## InGaZnO₄ (amorphous, quench rate = 270 K/ps), O atom (bonded to 2 In, 1 Ga and 1 Zn at 1.87 to 2.30 Å), sample 4, generated by quenching, no defect introduced
LAK on r2SCAN geometries results
remark: such values missed their lab check; a learned potential made the glass; the sign means little, as η is near 1
¹⁷O NMR quadrupolar coupling parameter C_Q: -1.04 MHz